Simulation summary

According to LAK on r2SCAN+rVV10 geometries, γ-InSe in space group R3m with P on 3.12% of its Se sites, N(P) = 5.3×10²⁰ cm⁻³ (layered bulk, q = 0 dopants in a periodic supercell, site adjacent to 3 In on the −z side of its layer, cell fixed at the host r2SCAN+rVV10 lattice, dopant site 3m, spin-orbit coupling not included) (remark: the same calculation in HSE06 missed its lab check; another form is close in energy, and other methods may prefer it) has a calculated change in the band gap (undoped host with as many holes in jellium) of 0.011 eV, a rise of the absorption edge (undoped host with as many holes in jellium) of 0.608 eV, an optical effective mass (undoped host with as many holes in jellium) of 0.562 m_e and a unscreened plasma energy (undoped host with as many holes in jellium) of 1.14 eV.
According to LAK on r2SCAN geometries, Be-doped AlP (F-43m, 3.8×10²⁰ cm⁻³, 1.56% of Al sites substituted) (neutral dopants arranged periodically, fixed undoped r2SCAN cell, without spin-orbit interaction) (remark: the same calculation in HSE06 missed its lab check) has a calculated change in the band gap (undoped host with as many holes in jellium) of 0.013 eV, an optical effective mass (undoped host with as many holes in jellium) of 0.661 m_e and a unscreened plasma energy (undoped host with as many holes in jellium) of 0.890 eV.
At the r2SCAN on r2SCAN+rVV10 geometries level, γ-InSe in space group R3m with Cl on 2% of its Se sites, N(Cl) = 3.4×10²⁰ cm⁻³ (layered bulk crystal, neutral dopants repeated periodically, site touching 3 In in the upper half of its layer along z, lattice constants of the undoped crystal (r2SCAN+rVV10), SOC excluded) (remark: the same calculation in HSE06 missed its lab check) shows a calculated change in the band gap (undoped host with as many electrons in jellium) of -0.003 eV.
According to TASK on r2SCAN geometries, MgZnO2 (Pmc21) with F on 3.12% of the O sites (1.3×10²¹ cm⁻³) (ordered alloy, periodic array of neutral dopants, site beside 2 Mg and 2 Zn, at the undoped r2SCAN lattice, site symmetry m, no spin-orbit coupling) (remark: the same calculation in HSE06 missed its lab check; another form is close in energy, and other methods may prefer it) has a calculated change in the band gap (undoped host with as many electrons in jellium) of -0.095 eV, a rise of the absorption edge (undoped host with as many electrons in jellium) of 0.948 eV, an optical effective mass (undoped host with as many electrons in jellium) of 0.512 m_e and a unscreened plasma energy (undoped host with as many electrons in jellium) of 1.89 eV.
At the HSE06 on r2SCAN geometries level, InN in the P63mc structure containing 8.9×10²⁰ tin impurities per cubic centimeter on 2.78% of the indium lattice positions (neutral dopants arranged periodically, fixed undoped r2SCAN cell, without spin-orbit interaction) (remark: this method missed its lab check) shows a calculated change in the band gap (undoped host with as many electrons in jellium) of -0.088 eV, a rise of the absorption edge (undoped host with as many electrons in jellium) of 1.678 eV, an optical effective mass (undoped host with as many electrons in jellium) of 0.381 m_e and a unscreened plasma energy (undoped host with as many electrons in jellium) of 1.80 eV.
At the TASK on r2SCAN geometries level, SiGe (F-43m) at 6.25% Be occupancy of the Si site (1.5×10²¹ Be atoms per cm³) (ordered-alloy model without spin-orbit coupling, periodic arrangement of neutral dopant atoms, undoped bulk r2SCAN cell dimensions) (remark: the same calculation in HSE06 missed its lab check) shows a calculated change in the band gap (undoped host with as many holes in jellium) of 0.070 eV, an optical effective mass (undoped host with as many holes in jellium) of 0.367 m_e and a unscreened plasma energy (undoped host with as many holes in jellium) of 3.32 eV.
According to TASK on r2SCAN geometries, AlSb (F-43m) at 6.25% Be occupancy of the Al site (1.1×10²¹ Be atoms per cm³) (neutral dopants in a periodic supercell, lattice constants fixed at the undoped r2SCAN+rVV10 values, without SOC) (remark: the same calculation in HSE06 missed its lab check) has a calculated change in the band gap (undoped host with as many holes in jellium) of 0.039 eV, an optical effective mass (undoped host with as many holes in jellium) of 0.438 m_e and a unscreened plasma energy (undoped host with as many holes in jellium) of 1.84 eV.
At the HSE06 on r2SCAN geometries level, InAlP$_{2}$ (P-4m2) doped with zinc to 6.8×10²⁰ cm⁻³ (6.25% of the indium sites) (ordered-alloy model without spin-orbit coupling, periodic arrangement of neutral dopant atoms, undoped bulk r2SCAN cell dimensions) (remark: this method missed its lab check) shows a calculated change in the band gap (undoped host with as many holes in jellium) of -0.005 eV, an optical effective mass (undoped host with as many holes in jellium) of 0.621 m_e and a unscreened plasma energy (undoped host with as many holes in jellium) of 1.23 eV.
At the LAK on r2SCAN geometries level, Si-doped InSb (F-43m, 4.5×10²⁰ cm⁻³, 3.12% of Sb sites substituted) (neutral dopants in a periodic supercell, lattice constants fixed at the undoped r2SCAN+rVV10 values, without SOC) (remark: the same calculation in HSE06 missed its lab check) shows a calculated change in the band gap (undoped host with as many holes in jellium) of -0.002 eV, a rise of the absorption edge (undoped host with as many holes in jellium) of 0.397 eV, an optical effective mass (undoped host with as many holes in jellium) of 0.381 m_e and a unscreened plasma energy (undoped host with as many holes in jellium) of 1.28 eV.
At the LAK on r2SCAN geometries level, Ti-substituted In$_{2}$O$_{3}$ (Ia-3, 1.56% of In atoms replaced, dopant density 4.8×10²⁰ cm⁻³) (ordered neutral dopants, site CN = 6 (O neighbors), undoped-host lattice (r2SCAN), site sym. 2, w/o SOC) (remark: the same calculation in HSE06 missed its lab check; another form is close in energy, and other methods may prefer it) shows a calculated change in the band gap (undoped host with as many electrons in jellium) of -0.002 eV, a rise of the absorption edge (undoped host with as many electrons in jellium) of 0.820 eV, an optical effective mass (undoped host with as many electrons in jellium) of 0.334 m_e and a unscreened plasma energy (undoped host with as many electrons in jellium) of 1.40 eV.